Formula & Space group & Theory & Remark & Energy of mixing from Sc3Si5 and Sc3Sn5 in the P-62m structure [meV/atom] \\
\hline
Sc3Sn4Si & No. 174 & MS2 & doubtful: it includes the strain energy of another functional's geometry & 19.36 \\